Formula; Symmetry; Method; Result
orthorhombic RhPt3In; Cmcm, no. 63; MACE-MPA-0 (machine-learned potential); "polycrystalline shear modulus in the Voigt-Reuss-Hill approximation 57.94 GPa; Young's modulus E in the Hill approximation 158.1 GPa; isotropic Poisson ratio (VRH) 0.364; polycrystalline longitudinal sound velocity 4.045 km/s; transverse elastic wave velocity in the polycrystal 1.869 km/s; Debye temperature (elastic) 248.3 K"
rhombohedral YRhAl4Ge2; R-3m, no. 166; HSEsol; calculated Eg 0.00 eV